Simulation summary

Formula  System  Theory  Remark  Quadrupole coupling C_Q of ¹¹⁵In [MHz]
amorphous InGaZnO4 (cooled at 3 K/ps)  In atom (bonded to 6 O; 3.87 Å from the defect) at an O vacancy (charge +2; the missing O was bonded to 1 In, 1 Ga and 2 Zn; nearest metals Zn at 2.1 Å, Zn at 2.3 Å, In at 2.5 Å, Zn at 3.0 Å and Ga at 3.1 Å)  LAK on r2SCAN geometries  such values missed their lab check, which had only other elements; a learned potential made the glass; includes a lasting rearrangement of the glass  212